First-principles data

| formula | space group | functional | result |
|---|---|---|---|
| tantalum antimonide (Ta5Sb) | #189 | DFT-LDA | enthalpy of formation 0.2 eV/atom |
| strontium indium aluminum selenide (SrInAlSe4) | #125 | r2SCAN meta-GGA | mean atomic volume 29 Å^3/atom |